Computed values

## α-cristobalite SiO2(101) with 4.9 single silanols per nm², etch step (*NH)(*O)2SiF + H2O(g) → (*O)2SiF(OH) + *NH2 (H2O breaking the Si-N back bond; NH in place of one of the site's O neighbours), 1.63 nm² cell
RPBE//r2SCAN+rVV10 results
remark: not checked against measurements
adsorption energy before reaction (negative if bound): -0.32 eV
reaction energy (from the separated reactants to the product, at the best site found): 0.70 eV

## bare amorphous Al2O3, ligand transfer O* + BF3 → O-BF2* + F*, which hands F to a top Al atom (originally bonded to 3 O), 1.11 nm² cell
HSE06-D3(BJ)//r2SCAN+rVV10 results
remark: not checked against measurements; one patch of a glass that a learned potential made
adsorption energy before reaction (negative if bound): -1.60 eV
reaction energy (from the separated reactants to the product): -2.33 eV